First-principles data

| formula | symmetry | system | theory | result |
|---|---|---|---|---|
| strontium tetraborate (SrB4O7) | Pmn2_1 | - | the Bethe-Salpeter equation (on r²SCAN's bands) | Bethe-Salpeter binding energy Eb of the first singlet exciton 1.299 eV; energy separation from S1 to the first bright excitonic state 0.000 meV; E(first non-dark singlet) − E(S1) 0.000 meV; first bright exciton's total oscillator strength 0.63 per nm³; lowest bright exciton oscillator strength for optimally polarised light 1.9 per nm³; E(S1) − E(T1) 92.4 meV |
| Zr7TiV16O56 | R-3 | gap: HSE06 | the Bethe-Salpeter equation (on r²SCAN's bands) | Bethe-Salpeter binding energy Eb of the first singlet exciton 0.993 eV |
| BaW2O6(TeO3) | Pnma | gap: HSE06 | the Bethe-Salpeter equation (on r²SCAN's bands) | Bethe-Salpeter binding energy Eb of the first singlet exciton 1.024 eV; energy separation from S1 to the first bright excitonic state 508 meV; E(first non-dark singlet) − E(S1) 7 meV; first bright exciton's total oscillator strength 0.42 per nm³; lowest bright exciton oscillator strength for optimally polarised light 0.6 per nm³; E(S1) − E(T1) 209.5 meV |
| corundum-type Mg4Nb2O9 | - | - | the Bethe-Salpeter equation (on r²SCAN's bands) | Bethe-Salpeter binding energy Eb of the first singlet exciton 1.210 eV; energy separation from S1 to the first bright excitonic state 156 meV; E(first non-dark singlet) − E(S1) 48 meV; E(S1) − E(T1) 188.5 meV |
| calcium lanthanum sulphide (CaLa2S4) | I-42d | gap: HSE06 | the Bethe-Salpeter equation (on r²SCAN's bands) | Bethe-Salpeter binding energy Eb of the first singlet exciton 0.150 eV; E(first non-dark singlet) − E(S1) 0.000 meV |
| Ca7O24SnTi8 | I-4m2 | - | the Bethe-Salpeter equation (on r²SCAN's bands) | Bethe-Salpeter binding energy Eb of the first singlet exciton 0.344 eV; E(S1) − E(T1) 24.3 meV |
| monoclinic indium orthotantalate | - | - | the Bethe-Salpeter equation (on r²SCAN's bands) | Bethe-Salpeter binding energy Eb of the first singlet exciton 0.730 eV; energy separation from S1 to the first bright excitonic state 92 meV; E(first non-dark singlet) − E(S1) 92 meV; first bright exciton's total oscillator strength 0.23 per nm³; lowest bright exciton oscillator strength for optimally polarised light 0.7 per nm³; E(S1) − E(T1) 141.7 meV |
| Al2GeN4Zn | Pmn2_1 | - | the Bethe-Salpeter equation (on r²SCAN's bands) | Bethe-Salpeter binding energy Eb of the first singlet exciton 0.154 eV; energy separation from S1 to the first bright excitonic state 0.000 meV; E(first non-dark singlet) − E(S1) 0.000 meV; first bright exciton's total oscillator strength 0.27 per nm³; lowest bright exciton oscillator strength for optimally polarised light 0.8 per nm³ |
| Al2S2Se | I4_1md | gap: HSE06 | the Bethe-Salpeter equation (on r²SCAN's bands) | Bethe-Salpeter binding energy Eb of the first singlet exciton 0.392 eV; energy separation from S1 to the first bright excitonic state 0.000 meV; E(first non-dark singlet) − E(S1) 0.000 meV; first bright exciton's total oscillator strength 0.98 per nm³; lowest bright exciton oscillator strength for optimally polarised light 1.5 per nm³; E(S1) − E(T1) 334.3 meV |
| InLa3O6 | Cmc2_1 | - | the Bethe-Salpeter equation (on r²SCAN's bands) | Bethe-Salpeter binding energy Eb of the first singlet exciton 0.452 eV; energy separation from S1 to the first bright excitonic state 0.000 meV; E(first non-dark singlet) − E(S1) 0.000 meV; first bright exciton's total oscillator strength 0.31 per nm³; lowest bright exciton oscillator strength for optimally polarised light 0.9 per nm³; E(S1) − E(T1) 198.4 meV |
| titanium orthosilicate (TiSiO4) | F-43m | - | the Bethe-Salpeter equation (on r²SCAN's bands) | Bethe-Salpeter binding energy Eb of the first singlet exciton 2.509 eV; energy separation from S1 to the first bright excitonic state 187 meV; E(first non-dark singlet) − E(S1) 187 meV; first bright exciton's total oscillator strength 3.12 per nm³; lowest bright exciton oscillator strength for optimally polarised light 3.1 per nm³; E(S1) − E(T1) 256.5 meV |
| K4Se4Si | P4_2/nmc | gap: HSE06 | the Bethe-Salpeter equation (on r²SCAN's bands) | Bethe-Salpeter binding energy Eb of the first singlet exciton 0.836 eV; energy separation from S1 to the first bright excitonic state 586 meV; E(first non-dark singlet) − E(S1) 140 meV; first bright exciton's total oscillator strength 0.08 per nm³; lowest bright exciton oscillator strength for optimally polarised light 0.1 per nm³; E(S1) − E(T1) 270.5 meV |
| Li5O5Sb | C2/m | gap: HSE06 | the Bethe-Salpeter equation (on r²SCAN's bands) | Bethe-Salpeter binding energy Eb of the first singlet exciton 0.954 eV; energy separation from S1 to the first bright excitonic state 189 meV; E(first non-dark singlet) − E(S1) 189 meV; first bright exciton's total oscillator strength 0.26 per nm³; lowest bright exciton oscillator strength for optimally polarised light 0.8 per nm³; E(S1) − E(T1) 212.6 meV |
| Ga24O48Si5Ti | P2/m | - | the Bethe-Salpeter equation (on r²SCAN's bands) | Bethe-Salpeter binding energy Eb of the first singlet exciton 1.522 eV; E(S1) − E(T1) 67.1 meV |
| As6Ga17O42Sb | P1 | - | the Bethe-Salpeter equation (on r²SCAN's bands) | Bethe-Salpeter binding energy Eb of the first singlet exciton 0.380 eV; E(S1) − E(T1) 94.4 meV |
| zirconium(IV) molybdate (ZrMo2O8) | C2/m | gap: HSE06 | the Bethe-Salpeter equation (on r²SCAN's bands) | Bethe-Salpeter binding energy Eb of the first singlet exciton 1.363 eV; energy separation from S1 to the first bright excitonic state 179 meV; E(first non-dark singlet) − E(S1) 170 meV; first bright exciton's total oscillator strength 0.17 per nm³; lowest bright exciton oscillator strength for optimally polarised light 0.5 per nm³; E(S1) − E(T1) 422.1 meV |
| Bi12GeO20 | I23 | - | the Bethe-Salpeter equation (on r²SCAN's bands) | Bethe-Salpeter binding energy Eb of the first singlet exciton 0.323 eV; energy separation from S1 to the first bright excitonic state 0.000 meV; E(first non-dark singlet) − E(S1) 0.000 meV; first bright exciton's total oscillator strength 0.49 per nm³; lowest bright exciton oscillator strength for optimally polarised light 0.5 per nm³; E(S1) − E(T1) 89.9 meV |
| AgAsS2 | R-3 | gap: HSE06 | the Bethe-Salpeter equation (on r²SCAN's bands) | Bethe-Salpeter binding energy Eb of the first singlet exciton 0.157 eV; E(first non-dark singlet) − E(S1) 37 meV; E(S1) − E(T1) 44.6 meV |
| calcium pyrovanadate (Ca2V2O7) | P-1 | gap: G0W0 | the Bethe-Salpeter equation (on r²SCAN's bands) | Bethe-Salpeter binding energy Eb of the first singlet exciton 2.017 eV; energy separation from S1 to the first bright excitonic state 739 meV; E(first non-dark singlet) − E(S1) 336 meV; first bright exciton's total oscillator strength 0.29 per nm³; lowest bright exciton oscillator strength for optimally polarised light 0.9 per nm³; E(S1) − E(T1) 218.2 meV |
| Br2Mg2Te | R-3m | - | the Bethe-Salpeter equation (on r²SCAN's bands) | Bethe-Salpeter binding energy Eb of the first singlet exciton 0.154 eV; E(first non-dark singlet) − E(S1) 0.000 meV |
| alpha-strontium monoaluminate | - | gap: HSE06 | the Bethe-Salpeter equation (on r²SCAN's bands) | Bethe-Salpeter binding energy Eb of the first singlet exciton 0.790 eV; E(first non-dark singlet) − E(S1) 0.000 meV; E(S1) − E(T1) 126.7 meV |